Within HSE06 ΔSCF on r2SCAN+rVV10 geometries, a surface O atom (bonded to Si, and to Si of the adsorbate; 0.7 Å below the adsorbate-free surface's top heavy atom; one of 3 alike) beside the adsorbed product of the step O-H* + (O)2Si(SiCl3)Cl* → (O)3Si(SiCl3)* + HCl (earlier: Si2Cl6 binds at O-H and loses Cl as HCl, then the grafted group loses Cl as HCl to another O-H; SiCl3 = trichlorosilyl) on amorphous SiO2 with a surface OH density of 4.1 nm⁻² (surface coverage 0.69 nm⁻²) (remark: its lab check passed, but had no case like this; one small patch, and a learned potential made the glass; the surface is metastable, as it has a lower form; the product may have lower forms) is found to have a core-level O 1s binding energy (from the vacuum level of the adsorbate-free surface, calibrated to one measured line) of 538.24 eV and a core-level O 1s binding-energy shift (relative to the substrate's own line) of 0.07 eV.